Relaxed structures from a DFT study of Mo substituting for Ru at the coincidence interface of RuAl(110) with Ta-terminated WC-type TaN(0001)

They can include metastable forms and reference structures, such as a clean host or a free molecule. Learned potentials proposed many of the starting structures, and made any amorphous part.

A periodic cell (Al72MoN60Ru71Ta80), relaxed in r2SCAN with the first 64 atoms held:
284
Lattice="5.9655 8.4365 0 -11.931 8.4365 0 0.6049 -0.4314 24.0188" pbc="T T T"
Ru -0.198 3.877 0.05
Ru 2.674 3.873 0.046
Ru -9.371 7.977 0.029
Ru 2.785 8.096 0.05
Ru 5.657 8.091 0.046
Ru -6.388 12.195 0.029
Ru -3.021 3.96 0.136
Ru -6.536 7.944 0.085
Ru -0.039 8.178 0.136
Ru -3.553 12.163 0.085
Al -7.869 5.762 0.229
Al -4.887 9.981 0.229
Al 1.196 1.733 0.281
Al -4.742 5.963 0.293
Al 4.179 5.951 0.281
Al -1.648 6.105 0.28
Al -1.759 10.181 0.293
Al 1.334 10.323 0.28
Al -1.744 1.773 0.514
Al 1.239 5.992 0.514
Al -7.832 10.123 0.498
Al -4.849 14.341 0.498
N -7.121 5.087 20.329
N -4.138 9.305 20.329
N 0.288 2.91 20.411
N 2.993 4.179 20.408
N -2.124 4.574 20.388
N 0.577 5.854 20.417
N -4.454 6.329 20.361
N -9.497 6.762 20.38
N 3.271 7.128 20.411
N -1.829 7.568 20.38
N -6.803 8.029 20.374
N 5.976 8.397 20.408
N 0.858 8.792 20.388
N -9.223 9.69 20.395
N 3.56 10.072 20.417
N -1.472 10.547 20.361
N -6.514 10.981 20.38
N 1.154 11.786 20.38
N -3.82 12.247 20.374
N -6.24 13.908 20.395
Ta -5.48 4.962 21.841
Ta -7.744 6.663 21.811
Ta -5.074 7.925 21.828
Ta -2.498 9.18 21.841
Ta -4.761 10.881 21.811
Ta -2.091 12.143 21.828
Ta -0.699 1.495 21.908
Ta 2.005 2.802 21.868
Ta -3.192 3.158 21.86
Ta -0.463 4.375 21.855
Ta 2.284 5.713 21.908
Ta -2.798 6.119 21.855
Ta 4.987 7.02 21.868
Ta -0.21 7.376 21.86
Ta -10.173 8.265 21.854
Ta 2.52 8.593 21.855
Ta -7.499 9.578 21.879
Ta 0.185 10.337 21.855
Ta -7.19 12.484 21.854
Ta -4.517 13.796 21.879
Ru -2.602 7.623 24.012
Ru 0.381 11.841 24.012
Al -4.738 3.882 2.288
Ru -6.281 5.933 2.281
Ru -3.242 5.974 2.319
Al -10.756 8.019 2.333
Al -4.776 8.024 2.267
Al -1.756 8.101 2.287
Ru -6.263 10.118 2.333
Ru -3.298 10.152 2.279
Ru -0.259 10.193 2.318
Al -7.773 12.237 2.333
Al -1.792 12.242 2.267
Ru -3.28 14.336 2.334
Ru -0.245 1.741 2.407
Al -1.721 3.863 2.389
Al 1.21 3.88 2.356
Ru -0.289 5.99 2.384
Ru 2.739 5.959 2.409
Al -7.817 8.031 2.36
Al 1.263 8.081 2.388
Al 4.194 8.099 2.356
Ru -9.308 10.165 2.387
Ru 2.693 10.208 2.383
Al -4.834 12.25 2.36
Ru -6.326 14.383 2.389
Al -7.747 5.934 4.445
Al -4.767 5.945 4.431
Ru -9.261 8.047 4.434
Ru -6.251 8.039 4.407
Ru -3.27 8.053 4.408
Ru -0.286 8.073 4.45
Al -4.761 10.152 4.437
Al -1.785 10.164 4.427
Ru -6.277 12.266 4.432
Ru -3.267 12.26 4.407
Ru -0.287 12.272 4.409
Al -1.781 1.748 4.501
Al 1.191 1.742 4.527
Ru 2.691 3.847 4.458
Ru -3.269 3.855 4.452
Ru -0.29 3.862 4.479
Al -1.781 5.963 4.501
Al 1.205 5.966 4.511
Al 4.175 5.959 4.535
Ru 2.694 8.078 4.479
Ru 5.675 8.062 4.459
Al -7.751 10.152 4.452
Al 1.202 10.182 4.499
Al -4.769 14.371 4.459
Al -7.751 8.05 6.487
Al -4.769 8.039 6.521
Al -1.785 8.045 6.546
Ru -3.283 10.146 6.545
Ru -6.249 10.158 6.545
Al -4.763 12.269 6.481
Al -1.787 12.259 6.525
Ru -0.306 1.75 6.6
Al -4.766 3.826 6.551
Al -1.785 3.855 6.608
Al 1.197 3.856 6.566
Ru -6.265 5.928 6.55
Ru -3.284 5.937 6.587
Ru -0.288 5.961 6.625
Ru 2.684 5.971 6.619
Al -10.718 8.072 6.557
Al 1.194 8.073 6.605
Al 4.184 8.072 6.567
Ru -9.217 10.181 6.564
Ru -0.303 10.157 6.582
Ru 2.697 10.18 6.62
Al -7.743 12.293 6.55
Ru -6.236 14.398 6.579
Ru -3.273 14.376 6.56
Al 1.249 1.744 8.597
Al -4.836 5.912 8.643
Ru -6.316 8.039 8.617
Al -1.859 10.137 8.639
Al -7.711 10.209 8.629
Ru -6.201 12.277 8.618
Ru -3.34 12.254 8.621
Ru -3.298 3.829 8.746
Ru -0.254 3.869 8.739
Ru 2.685 3.881 8.683
Al -7.763 5.893 8.668
Al -1.795 5.917 8.745
Al 4.245 5.978 8.652
Ru -3.285 8.005 8.663
Ru -9.172 8.067 8.655
Ru -0.327 8.058 8.741
Ru 2.721 8.103 8.726
Ru 5.678 8.099 8.671
Al -4.785 10.117 8.665
Al 1.184 10.139 8.74
Ru -0.298 12.219 8.668
Al -4.74 14.416 8.675
Al -1.752 1.781 8.755
Al 1.215 6.011 8.758
Al -10.699 8.015 10.531
Al -4.841 8.002 10.511
Al -1.867 12.219 10.509
Al -7.684 12.39 10.517
Al -1.753 3.86 10.748
Al -7.693 7.97 10.745
Al 1.208 8.101 10.739
Al -4.776 12.266 10.739
Al -4.885 3.643 10.787
Al 1.333 4.089 10.8
Al -1.926 7.88 10.783
Al 4.342 8.244 10.779
Ru 0.063 1.867 10.899
Ru -3.548 5.833 10.926
Ru 2.947 6.127 10.921
Ru -0.586 10.057 10.931
Ru -6.373 5.827 10.987
Ru -0.246 5.977 11.041
Ru -3.425 10.087 10.98
Mo -9.16 10.201 10.97
Ru -6.332 10.166 10.965
Ru 2.758 10.169 11.032
Ru -6.163 14.413 10.985
Ru -3.279 14.379 10.977
Ta -5.114 7.893 13.146
Ta -10.246 8.26 13.147
Ta -2.124 12.109 13.148
Ta -0.787 1.475 13.203
Ta 1.921 2.705 13.236
Ta -3.089 3.265 13.21
Ta -0.417 4.433 13.21
Ta -5.357 4.967 13.224
Ta 2.181 5.697 13.214
Ta -2.688 6.227 13.208
Ta -7.793 6.584 13.195
Ta 4.906 6.911 13.211
Ta -0.109 7.488 13.21
Ta 2.576 8.649 13.203
Ta -2.379 9.194 13.221
Ta -7.545 9.541 13.2
Ta 0.299 10.443 13.207
Ta -4.81 10.803 13.183
Ta -7.275 12.458 13.153
Ta -4.567 13.777 13.174
N -7.11 5.076 14.649
N 5.946 8.387 14.649
N -4.13 9.298 14.647
N -6.555 10.939 14.645
N -3.854 12.229 14.635
N -6.275 13.884 14.646
N -3.567 15.152 14.643
N 0.252 2.887 14.689
N -4.733 3.389 14.711
N 2.969 4.175 14.656
N -2.07 4.631 14.693
N 0.555 5.873 14.684
N -4.416 6.34 14.656
N 3.244 7.103 14.679
N -1.754 7.611 14.709
N -6.836 8.005 14.653
N 0.915 8.849 14.691
N -9.254 9.661 14.657
N 3.542 10.088 14.677
N -1.433 10.557 14.655
Ta -0.707 1.502 16.096
Ta 1.98 2.775 16.096
Ta -3.071 3.216 16.101
Ta -0.4 4.463 16.102
Ta -5.444 4.925 16.088
Ta 2.277 5.722 16.1
Ta -2.762 6.183 16.094
Ta -7.838 6.605 16.069
Ta 4.963 6.994 16.087
Ta -0.088 7.436 16.102
Ta -5.145 7.879 16.057
Ta -10.244 8.263 16.066
Ta 2.584 8.68 16.099
Ta -2.462 9.144 16.086
Ta -7.549 9.543 16.078
Ta 0.222 10.401 16.094
Ta -4.855 10.827 16.064
Ta -2.162 12.097 16.055
Ta -7.26 12.485 16.066
Ta -4.566 13.762 16.069
N 0.293 2.91 17.543
N 2.985 4.186 17.535
N -2.084 4.613 17.538
N -7.142 5.059 17.506
N 0.597 5.869 17.544
N -4.457 6.329 17.516
N 3.277 7.129 17.541
N -1.78 7.579 17.531
N -6.838 8.015 17.509
N 5.968 8.404 17.534
N 0.899 8.831 17.537
N -4.159 9.279 17.504
N -9.238 9.676 17.526
N 3.58 10.086 17.542
N -1.475 10.547 17.515
N -6.552 10.956 17.514
N 1.203 11.797 17.532
N -3.856 12.235 17.506
N -6.254 13.895 17.522
N -3.571 15.173 17.513
Ta -7.832 6.615 18.941
Ta -5.145 7.881 18.943
Ta -4.849 10.834 18.94
Ta -2.162 12.099 18.942
Ta -0.701 1.505 18.996
Ta 1.991 2.782 18.978
Ta -3.088 3.194 18.977
Ta -0.406 4.46 18.983
Ta -5.451 4.918 18.954
Ta 2.281 5.724 18.997
Ta -2.78 6.162 18.966
Ta 4.974 7 18.976
Ta -0.106 7.413 18.977
Ta -10.229 8.283 18.965
Ta 2.577 8.678 18.982
Ta -2.469 9.137 18.954
Ta -7.534 9.562 18.971
Ta 0.203 10.38 18.966
Ta -7.246 12.502 18.965
Ta -4.552 13.78 18.968

A periodic cell (Al72MoN60Ru71Ta80), relaxed in r2SCAN with the first 64 atoms held:
284
Lattice="5.9655 8.4365 0 -11.931 8.4365 0 0.6049 -0.4314 24.0188" pbc="T T T"
Ru -0.198 3.877 0.05
Ru 2.674 3.873 0.046
Ru -9.371 7.977 0.029
Ru 2.785 8.096 0.05
Ru 5.657 8.091 0.046
Ru -6.388 12.195 0.029
Ru -3.021 3.96 0.136
Ru -6.536 7.944 0.085
Ru -0.039 8.178 0.136
Ru -3.553 12.163 0.085
Al -7.869 5.762 0.229
Al -4.887 9.981 0.229
Al 1.196 1.733 0.281
Al -4.742 5.963 0.293
Al 4.179 5.951 0.281
Al -1.648 6.105 0.28
Al -1.759 10.181 0.293
Al 1.334 10.323 0.28
Al -1.744 1.773 0.514
Al 1.239 5.992 0.514
Al -7.832 10.123 0.498
Al -4.849 14.341 0.498
N -7.121 5.087 20.329
N -4.138 9.305 20.329
N 0.288 2.91 20.411
N 2.993 4.179 20.408
N -2.124 4.574 20.388
N 0.577 5.854 20.417
N -4.454 6.329 20.361
N -9.497 6.762 20.38
N 3.271 7.128 20.411
N -1.829 7.568 20.38
N -6.803 8.029 20.374
N 5.976 8.397 20.408
N 0.858 8.792 20.388
N -9.223 9.69 20.395
N 3.56 10.072 20.417
N -1.472 10.547 20.361
N -6.514 10.981 20.38
N 1.154 11.786 20.38
N -3.82 12.247 20.374
N -6.24 13.908 20.395
Ta -5.48 4.962 21.841
Ta -7.744 6.663 21.811
Ta -5.074 7.925 21.828
Ta -2.498 9.18 21.841
Ta -4.761 10.881 21.811
Ta -2.091 12.143 21.828
Ta -0.699 1.495 21.908
Ta 2.005 2.802 21.868
Ta -3.192 3.158 21.86
Ta -0.463 4.375 21.855
Ta 2.284 5.713 21.908
Ta -2.798 6.119 21.855
Ta 4.987 7.02 21.868
Ta -0.21 7.376 21.86
Ta -10.173 8.265 21.854
Ta 2.52 8.593 21.855
Ta -7.499 9.578 21.879
Ta 0.185 10.337 21.855
Ta -7.19 12.484 21.854
Ta -4.517 13.796 21.879
Ru -2.602 7.623 24.012
Ru 0.381 11.841 24.012
Al -4.739 3.88 2.288
Ru -6.281 5.932 2.281
Ru -3.242 5.972 2.318
Al -10.758 8.017 2.333
Al -4.774 8.022 2.264
Al -1.755 8.098 2.288
Ru -6.262 10.116 2.331
Ru -3.298 10.15 2.281
Ru -0.261 10.189 2.316
Al -7.774 12.235 2.333
Al -1.793 12.24 2.265
Ru -3.28 14.335 2.334
Ru -0.244 1.739 2.408
Al -1.717 3.862 2.391
Al 1.209 3.879 2.358
Ru -0.288 5.988 2.385
Ru 2.739 5.956 2.409
Al -7.816 8.03 2.359
Al 1.262 8.08 2.39
Al 4.194 8.097 2.357
Ru -9.309 10.163 2.388
Ru 2.696 10.206 2.384
Al -4.833 12.248 2.359
Ru -6.326 14.38 2.391
Ru -3.27 3.848 4.449
Al -7.752 5.933 4.443
Al -4.762 5.941 4.43
Ru -9.261 8.046 4.431
Ru -6.246 8.034 4.405
Ru -3.27 8.053 4.409
Al -7.742 10.148 4.448
Al -4.766 10.15 4.443
Al -1.782 10.16 4.429
Ru -6.278 12.265 4.432
Ru -3.269 12.255 4.407
Ru -0.291 12.273 4.407
Al -1.772 1.745 4.511
Al 1.188 1.74 4.535
Ru 2.693 3.841 4.459
Ru -0.288 3.861 4.486
Al -1.784 5.957 4.502
Al 1.209 5.961 4.514
Al 4.173 5.96 4.539
Ru -0.289 8.063 4.454
Ru 2.693 8.078 4.479
Ru 5.674 8.064 4.462
Al 1.187 10.178 4.488
Al -4.768 14.371 4.459
Al -4.775 3.829 6.541
Ru -6.267 5.929 6.544
Al -7.743 8.043 6.475
Al -4.766 8.038 6.525
Al -10.722 8.072 6.549
Ru -3.281 10.145 6.546
Al -4.765 12.265 6.484
Al -1.785 12.257 6.524
Ru -0.297 1.761 6.626
Al -1.787 3.843 6.613
Al 1.2 3.848 6.576
Ru -3.279 5.934 6.588
Ru -0.29 5.943 6.636
Ru 2.683 5.965 6.625
Al -1.786 8.039 6.55
Al 1.194 8.062 6.603
Al 4.179 8.076 6.572
Ru -9.2 10.175 6.558
Ru -6.254 10.154 6.557
Ru -0.305 10.151 6.586
Ru 2.673 10.178 6.599
Al -7.738 12.294 6.552
Ru -6.232 14.401 6.581
Ru -3.274 14.372 6.561
Al 1.331 1.685 8.596
Al -4.844 5.924 8.635
Ru -9.167 8.029 8.624
Ru -6.321 8.047 8.617
Al -1.857 10.136 8.644
Ru -6.202 12.268 8.622
Ru -3.335 12.259 8.62
Al -1.852 1.736 8.69
Ru -3.311 3.841 8.726
Ru 2.689 3.877 8.672
Al -7.751 5.889 8.669
Al -1.781 5.904 8.747
Al 4.258 5.967 8.656
Ru -3.28 8.002 8.673
Ru -0.321 8.047 8.738
Ru 2.71 8.064 8.736
Ru 5.685 8.101 8.68
Al -4.775 10.119 8.665
Al 1.188 10.129 8.745
Al -7.728 10.201 8.68
Ru -0.294 12.218 8.668
Al -4.746 14.411 8.684
Al 1.202 5.982 8.758
Ru -0.248 3.759 8.855
Al -4.858 8.036 10.508
Al -10.668 8.072 10.526
Al -1.86 12.231 10.511
Al -7.684 12.327 10.522
Al -7.738 8.057 10.745
Al 1.198 8.094 10.746
Al -4.754 12.276 10.738
Mo -0.036 2.033 10.848
Al -4.879 3.653 10.785
Al -1.916 3.977 10.779
Al -1.891 7.874 10.784
Al 4.353 8.243 10.775
Al 1.5 4.128 10.851
Ru -3.585 5.884 10.921
Ru 2.976 6.129 10.926
Ru -0.575 10.065 10.925
Ru -6.385 5.86 10.994
Ru -0.213 5.941 11.049
Ru -3.406 10.084 10.988
Ru -9.18 10.203 10.979
Ru -6.279 10.199 10.971
Ru 2.767 10.158 11.034
Ru -6.153 14.413 10.987
Ru -3.277 14.409 10.979
Ta -5.112 7.895 13.148
Ta -2.127 12.111 13.148
Ta -0.797 1.47 13.229
Ta 1.913 2.704 13.217
Ta -3.095 3.261 13.222
Ta -0.407 4.426 13.208
Ta -5.361 4.967 13.225
Ta 2.193 5.701 13.229
Ta -2.686 6.218 13.204
Ta -7.787 6.588 13.182
Ta 4.914 6.922 13.209
Ta -0.113 7.482 13.21
Ta -10.249 8.251 13.156
Ta 2.572 8.65 13.203
Ta -2.375 9.188 13.221
Ta -7.546 9.56 13.177
Ta 0.298 10.443 13.208
Ta -4.808 10.802 13.179
Ta -7.266 12.473 13.152
Ta -4.561 13.777 13.175
N -7.11 5.079 14.648
N -6.835 8.013 14.638
N -4.127 9.297 14.647
N -9.26 9.666 14.649
N -6.552 10.94 14.637
N -3.852 12.23 14.636
N -6.272 13.886 14.647
N -3.567 15.155 14.638
N 0.265 2.891 14.684
N -4.737 3.389 14.713
N 2.965 4.174 14.659
N -2.067 4.627 14.693
N 0.558 5.871 14.685
N -4.417 6.339 14.654
N 3.248 7.104 14.683
N -1.754 7.608 14.709
N 5.954 8.38 14.658
N 0.914 8.847 14.691
N 3.533 10.091 14.689
N -1.433 10.557 14.655
Ta -0.705 1.502 16.101
Ta 1.982 2.777 16.092
Ta -3.071 3.216 16.105
Ta -0.398 4.462 16.103
Ta -5.444 4.926 16.088
Ta 2.278 5.722 16.104
Ta -2.762 6.182 16.093
Ta -7.836 6.608 16.064
Ta 4.964 6.994 16.089
Ta -0.089 7.435 16.102
Ta -5.145 7.881 16.055
Ta -10.242 8.264 16.065
Ta 2.584 8.681 16.101
Ta -2.462 9.143 16.086
Ta -7.548 9.545 16.069
Ta 0.221 10.401 16.094
Ta -4.854 10.826 16.063
Ta -2.162 12.098 16.055
Ta -7.26 12.484 16.064
Ta -4.565 13.763 16.069
N 0.294 2.91 17.543
N 2.987 4.186 17.535
N -2.084 4.614 17.539
N -7.142 5.061 17.504
N 0.597 5.868 17.545
N -4.457 6.33 17.515
N 3.277 7.13 17.543
N -1.78 7.579 17.531
N -6.839 8.018 17.505
N 5.968 8.405 17.535
N 0.899 8.831 17.538
N -4.159 9.279 17.503
N -9.236 9.677 17.523
N 3.581 10.086 17.545
N -1.475 10.547 17.515
N -6.552 10.956 17.511
N 1.203 11.797 17.533
N -3.856 12.235 17.505
N -6.254 13.895 17.522
N -3.569 15.174 17.511
Ta -7.831 6.616 18.94
Ta -5.145 7.881 18.942
Ta -4.849 10.834 18.939
Ta -2.162 12.099 18.942
Ta -0.701 1.506 18.997
Ta 1.992 2.782 18.977
Ta -3.088 3.194 18.978
Ta -0.405 4.46 18.984
Ta -5.451 4.919 18.954
Ta 2.282 5.724 18.998
Ta -2.78 6.162 18.966
Ta 4.975 7 18.977
Ta -0.106 7.413 18.978
Ta -10.228 8.283 18.965
Ta 2.577 8.678 18.983
Ta -2.469 9.137 18.953
Ta -7.534 9.562 18.968
Ta 0.203 10.38 18.966
Ta -7.245 12.502 18.965
Ta -4.552 13.78 18.968

A periodic cell (Al72MoN60Ru71Ta80), relaxed in r2SCAN with the first 64 atoms held:
284
Lattice="5.9655 8.4365 0 -11.931 8.4365 0 0.6049 -0.4314 24.0188" pbc="T T T"
Ru -0.198 3.877 0.05
Ru 2.674 3.873 0.046
Ru -9.371 7.977 0.029
Ru 2.785 8.096 0.05
Ru 5.657 8.091 0.046
Ru -6.388 12.195 0.029
Ru -3.021 3.96 0.136
Ru -6.536 7.944 0.085
Ru -0.039 8.178 0.136
Ru -3.553 12.163 0.085
Al -7.869 5.762 0.229
Al -4.887 9.981 0.229
Al 1.196 1.733 0.281
Al -4.742 5.963 0.293
Al 4.179 5.951 0.281
Al -1.648 6.105 0.28
Al -1.759 10.181 0.293
Al 1.334 10.323 0.28
Al -1.744 1.773 0.514
Al 1.239 5.992 0.514
Al -7.832 10.123 0.498
Al -4.849 14.341 0.498
N -7.121 5.087 20.329
N -4.138 9.305 20.329
N 0.288 2.91 20.411
N 2.993 4.179 20.408
N -2.124 4.574 20.388
N 0.577 5.854 20.417
N -4.454 6.329 20.361
N -9.497 6.762 20.38
N 3.271 7.128 20.411
N -1.829 7.568 20.38
N -6.803 8.029 20.374
N 5.976 8.397 20.408
N 0.858 8.792 20.388
N -9.223 9.69 20.395
N 3.56 10.072 20.417
N -1.472 10.547 20.361
N -6.514 10.981 20.38
N 1.154 11.786 20.38
N -3.82 12.247 20.374
N -6.24 13.908 20.395
Ta -5.48 4.962 21.841
Ta -7.744 6.663 21.811
Ta -5.074 7.925 21.828
Ta -2.498 9.18 21.841
Ta -4.761 10.881 21.811
Ta -2.091 12.143 21.828
Ta -0.699 1.495 21.908
Ta 2.005 2.802 21.868
Ta -3.192 3.158 21.86
Ta -0.463 4.375 21.855
Ta 2.284 5.713 21.908
Ta -2.798 6.119 21.855
Ta 4.987 7.02 21.868
Ta -0.21 7.376 21.86
Ta -10.173 8.265 21.854
Ta 2.52 8.593 21.855
Ta -7.499 9.578 21.879
Ta 0.185 10.337 21.855
Ta -7.19 12.484 21.854
Ta -4.517 13.796 21.879
Ru -2.602 7.623 24.012
Ru 0.381 11.841 24.012
Al -4.768 3.881 2.254
Al 1.201 3.881 2.348
Ru -6.287 5.941 2.28
Ru -3.247 5.973 2.317
Al -10.755 8.023 2.336
Al -4.77 8.025 2.268
Al -1.761 8.096 2.291
Ru -6.259 10.115 2.332
Ru -3.298 10.155 2.282
Ru -0.267 10.183 2.317
Al -7.743 12.24 2.296
Al -1.794 12.242 2.265
Ru -3.282 14.336 2.336
Ru -0.245 1.741 2.414
Al -1.712 3.862 2.383
Ru -0.29 5.989 2.389
Ru 2.743 5.958 2.406
Al -7.824 8.034 2.361
Al 1.261 8.078 2.397
Al 4.19 8.103 2.365
Ru -9.306 10.167 2.388
Ru 2.688 10.208 2.38
Al -4.832 12.252 2.361
Ru -6.321 14.394 2.391
Ru 2.748 3.848 4.386
Ru -3.324 3.853 4.38
Al -7.755 5.939 4.449
Al -4.776 5.956 4.433
Ru -6.253 8.041 4.402
Ru -9.268 8.05 4.44
Ru -3.267 8.056 4.416
Al -4.766 10.152 4.447
Al -1.784 10.159 4.436
Ru -6.272 12.268 4.432
Ru -3.271 12.259 4.41
Ru -0.301 12.276 4.403
Al -1.784 1.752 4.514
Al 1.196 1.751 4.537
Ru -0.29 3.865 4.492
Al -1.795 5.953 4.503
Al 1.212 5.964 4.512
Al 4.185 5.982 4.542
Ru -0.296 8.044 4.471
Ru 2.691 8.081 4.487
Ru 5.678 8.092 4.479
Al -7.742 10.143 4.458
Al 1.18 10.166 4.498
Al -4.772 14.377 4.466
Al -1.992 3.844 6.43
Al 1.403 3.85 6.385
Al -4.784 3.829 6.539
Al -7.744 8.042 6.483
Al -4.783 8.051 6.522
Al -4.773 12.272 6.493
Al -1.787 12.26 6.529
Ru -6.268 5.93 6.55
Ru -3.291 5.963 6.588
Ru 2.685 5.986 6.626
Al -1.78 8.036 6.567
Al -10.727 8.082 6.566
Al 1.171 8.05 6.612
Al 4.195 8.096 6.575
Ru -9.21 10.163 6.579
Ru -6.262 10.162 6.563
Ru -3.287 10.152 6.554
Ru -0.305 10.151 6.587
Ru 2.675 10.159 6.619
Al -7.734 12.299 6.552
Ru -6.239 14.411 6.585
Ru -3.278 14.374 6.566
Ru -0.291 1.934 6.77
Ru -0.294 5.769 6.799
Mo -0.238 3.872 8.429
Al -4.843 5.932 8.643
Ru -9.17 8.019 8.641
Ru -6.325 8.05 8.626
Al -1.851 10.147 8.644
Ru -6.229 12.281 8.634
Ru -3.338 12.267 8.626
Al 1.375 1.646 8.711
Ru -3.257 3.845 8.735
Ru 2.614 3.88 8.687
Al -7.75 5.889 8.673
Al 4.25 5.982 8.664
Ru -3.308 8.048 8.674
Ru -0.328 8.044 8.747
Ru 2.719 8.099 8.733
Ru 5.681 8.117 8.675
Al -4.796 10.144 8.676
Al 1.176 10.14 8.745
Al -7.728 10.201 8.689
Ru -0.283 12.228 8.676
Al -4.756 14.417 8.691
Al -1.862 1.713 8.807
Al -1.908 6.004 8.814
Al 1.306 6.086 8.836
Al -4.861 8.031 10.52
Al -10.696 8.102 10.545
Al -1.863 12.236 10.514
Al -7.719 12.324 10.527
Al -4.766 12.285 10.741
Al -4.875 3.661 10.785
Al -1.779 3.888 10.753
Al 1.35 4.027 10.83
Al -1.916 7.899 10.792
Al -7.736 8.059 10.754
Al 1.212 8.109 10.752
Al 4.323 8.224 10.781
Ru -0.072 1.922 10.877
Ru -3.571 5.86 10.935
Ru 2.95 6.086 10.929
Ru -0.571 10.07 10.928
Ru -6.386 5.861 10.997
Ru -0.231 5.965 11.025
Ru -3.406 10.093 10.994
Ru -9.149 10.2 10.996
Ru -6.276 10.209 10.983
Ru -6.165 14.425 10.985
Ru -3.285 14.418 10.986
Ru 2.751 10.173 11.051
Ta -0.793 1.463 13.201
Ta 1.922 2.688 13.219
Ta -3.089 3.264 13.216
Ta -0.418 4.422 13.21
Ta -5.358 4.97 13.226
Ta 2.182 5.684 13.223
Ta -2.684 6.227 13.213
Ta -7.787 6.585 13.186
Ta 4.908 6.909 13.214
Ta -0.109 7.476 13.209
Ta -5.109 7.895 13.154
Ta -10.244 8.246 13.161
Ta 2.574 8.639 13.209
Ta -2.374 9.192 13.226
Ta -7.542 9.56 13.184
Ta 0.301 10.444 13.209
Ta -4.806 10.806 13.182
Ta -2.123 12.113 13.152
Ta -7.268 12.469 13.152
Ta -4.562 13.778 13.179
N -6.833 8.013 14.642
N -4.125 9.299 14.649
N -6.551 10.938 14.641
N -3.85 12.231 14.639
N -3.567 15.155 14.642
N 0.259 2.881 14.68
N -4.734 3.389 14.713
N 2.962 4.167 14.657
N -2.067 4.628 14.695
N -7.107 5.079 14.652
N 0.555 5.868 14.686
N -4.415 6.34 14.658
N 3.245 7.099 14.684
N -1.752 7.609 14.711
N 5.946 8.384 14.656
N 0.915 8.846 14.691
N -9.255 9.664 14.654
N 3.544 10.087 14.68
N -1.43 10.558 14.657
N -6.273 13.884 14.651
Ta -0.706 1.5 16.098
Ta 1.98 2.774 16.092
Ta -3.07 3.215 16.103
Ta -0.399 4.46 16.102
Ta -5.442 4.925 16.089
Ta 2.276 5.719 16.103
Ta -2.761 6.182 16.096
Ta -7.836 6.608 16.067
Ta 4.963 6.992 16.09
Ta -0.088 7.434 16.102
Ta -5.143 7.881 16.057
Ta -10.243 8.264 16.067
Ta 2.584 8.679 16.101
Ta -2.46 9.144 16.088
Ta -7.547 9.545 16.073
Ta 0.223 10.4 16.095
Ta -4.853 10.827 16.066
Ta -2.16 12.099 16.057
Ta -7.26 12.482 16.065
Ta -4.564 13.762 16.071
N 0.294 2.909 17.542
N 2.986 4.184 17.535
N -2.083 4.612 17.539
N -7.141 5.061 17.506
N 0.597 5.867 17.544
N -4.456 6.329 17.517
N 3.277 7.128 17.543
N -1.779 7.579 17.532
N -6.838 8.017 17.508
N 5.968 8.403 17.534
N 0.899 8.83 17.538
N -4.158 9.279 17.505
N -9.237 9.676 17.524
N 3.581 10.085 17.543
N -1.473 10.547 17.516
N -6.552 10.956 17.512
N 1.204 11.796 17.532
N -3.855 12.235 17.507
N -6.254 13.894 17.523
N -3.569 15.173 17.513
Ta -7.831 6.616 18.941
Ta -5.144 7.881 18.943
Ta -4.848 10.834 18.94
Ta -2.162 12.099 18.943
Ta -0.701 1.505 18.997
Ta 1.992 2.781 18.977
Ta -3.088 3.194 18.978
Ta -0.405 4.459 18.983
Ta -5.451 4.919 18.955
Ta 2.282 5.724 18.997
Ta -2.779 6.162 18.967
Ta 4.975 6.999 18.977
Ta -0.106 7.412 18.978
Ta -10.229 8.283 18.965
Ta 2.578 8.677 18.983
Ta -2.468 9.137 18.954
Ta -7.534 9.562 18.969
Ta 0.203 10.38 18.967
Ta -7.246 12.501 18.965
Ta -4.552 13.78 18.969
